{"compound": "LaPdSb2", "system": "(100) film, about 9 Å thick, with Sn for the outermost Sb", "method": "HSE06", "remark": "doubtful", "density of states within about 0.2 eV of the Fermi energy [states/eV per atom]": 0.355}
{"compound": "Ni2PtRh(110) surface", "space_group": "P4mm", "system": "t_film = 7.5 Å", "method": "vdW-DF2", "density of states within about 0.2 eV of the Fermi energy [states/eV per atom]": 1.807, "electron spin polarization in an energy window around EF [%]": -27.10, "largest on-site spin moment [μ_B]": 0.675}
{"compound": "Ag2AuMg3(101) surface", "space_group": "P4/mmm", "system": "t_film = 9.3 Å", "method": "LDA (VWN)", "density of states within about 0.2 eV of the Fermi energy [states/eV per atom]": 0.360}
{"compound": "Rh2CaSi2(100) surface", "space_group": "I4/mmm", "system": "t_film = 4.0 Å", "method": "r²SCAN", "remark": "doubtful", "density of states within about 0.2 eV of the Fermi energy [states/eV per atom]": 0.549}
{"compound": "MoW4Nb(010) surface", "space_group": "Cmm2", "system": "t_film = 13.4 Å", "method": "r2SCAN+SOC", "density of states within about 0.2 eV of the Fermi energy [states/eV per atom]": 0.569}
{"compound": "AlB2", "system": "(10-11) thin film, with a thickness of about 10 Å", "method": "r²SCAN", "density of states within about 0.2 eV of the Fermi energy [states/eV per atom]": 0.085}
{"compound": "orthorhombic Cr2B(010) surface", "system": "t_film = 3.6 Å", "method": "TASK", "density of states within about 0.2 eV of the Fermi energy [states/eV per atom]": 0.736}
{"compound": "CoRh", "space_group": "I4_1/amd", "method": "LDA", "density of states within about 0.2 eV of the Fermi energy [states/eV per atom]": 1.803, "⟨vF⟩ [10⁵ m/s]": 2.649, "electron spin polarization in an energy window around EF [%]": -4.47, "largest on-site spin moment [μ_B]": 1.464}